Computed values

low-density amorphous InGaZnO4 (5.24 g/cm³), Ga atom (neighbours O at 1.83, 1.84, 1.92 and 1.96 Å; nearest metal Zn at 3.12 Å; 1.78 Å from the defect) at an O vacancy (charge +2; the missing O was bonded to 2 Ga and 1 Zn; nearest metals Ga at 1.8 Å, Ga at 2.0 Å, Zn at 2.3 Å, Zn at 3.0 Å and Zn at 3.7 Å)
functional: r²SCAN
remark: such values missed their lab check; a learned potential made the glass; includes a lasting rearrangement of the glass; the sign means little, as η is near 1
⁷¹Ga quadrupole coupling constant (C_Q): 16.5 MHz
η_Q: 0.98